1. CuAu-ordered Ga0.5Al0.5As, arsenic self-interstitial (As_i): HSE E(+1/+3) - E_VBM 0.14 eV, E_CBM - E(+1/+3) 1.70 eV, E(0/+1) - E_VBM 0.46 eV, E_CBM - E(0/+1) 1.38 eV, E(-1/0) - E_VBM 0.84 eV, E_CBM - E(-1/0) 1.01 eV
2. MgSnP2 (space group I-42d), interstitial H: r²SCAN with HSE06 band edges E(-1/+1) - E_VBM 1.49 eV, E_CBM - E(-1/+1) 0.60 eV
3. α-aluminium oxide, calcium-copper pair (Ca_Al–Cu_i): PBE0 E_bind (positive means attraction) for Ca_Al⁰ + Cu_i⁺² -> (Ca_Al-Cu_i)⁺² 1.20 eV, E_bind (positive means attraction) for Ca_Al⁻¹ + Cu_i⁺² -> (Ca_Al-Cu_i)⁺¹ 1.01 eV, E_bind (positive means attraction) for Ca_Al⁻¹ + Cu_i⁺¹ -> (Ca_Al-Cu_i)⁰ 0.68 eV
4. ordered Hg0.75Zn0.25S (space group P-43m), vacant zinc site (VZn): r²SCAN+rVV10 with HSE06 band edges (remark: further charges may be stable) zero-phonon line for hole capture in charge state +3 0.55 eV, Franck–Condon shift for hole capture at charge +3 0.99 eV
5. Ga3LaCaS7 (space group P21), fluorine substituting for sulfur (FS), Wyckoff position 2a at (0.19, 0.0, 0.11), chemical potentials most favourable to the defect: r²SCAN with HSE06 band edges defect formation enthalpy with the Fermi energy at midgap 1.06 eV
6. CaRhIn (space group Pnma), Ca and In on each other's sites, charge: 0: r²SCAN formation energy of a close antisite pair 1.33 eV
7. AgLaSrSeS2 (001) (space group Cmcm), top layer a half layer of SrAgSe, then S: r²SCAN+rVV10 displacement of surface strontium atoms away from the middle of the slab -0.98 angstrom, displacement of surface selenium atoms away from the middle of the slab 0.09 angstrom, displacement of surface silver atoms away from the middle of the slab -0.16 angstrom
8. CuC2NH2Br (1-10) (space group P-1), top layer H, then H, from the bulk band edges: HSE CBM depth below vacuum 3.38 eV
9. ordered In0.25Ga0.75N (space group P3m1), vacant indium site (VIn): r²SCAN with HSE06 band edges (remark: further charges may be stable) zero-phonon line energy E_ZPL for capture of an electron by the defect with charge +2 1.38 eV, structural relaxation energy after a defect of charge +2 captures an electron 0.63 eV, PL band maximum ħω_max for radiative capture of a CBM electron in charge state +2 0.75 eV, emission FWHM at 300 K for electron capture in charge state +2 0.47 eV
10. HfTiO4 (space group I41/a), interstitial Ti: HSE (remark: further charges may be stable) E(0/+1) - E_VBM 4.53 eV, E_CBM - E(0/+1) 0.44 eV
11. antimony pentafluoride (510) (space group C2/c), top layer F (out of 5 F), then 2 F (out of 5 F), 3 F (out of 5 F), 2 Sb, 4 F (out of 5 F) and 5 F, from the bulk band edges: HSE CBM depth below vacuum 5.91 eV
12. ordered Ga0.25Al0.75P (100) (space group P-43m), top layer Al (out of GaAl), then 2 P, from the bulk band edges: r²SCAN CBM depth below vacuum 3.64 eV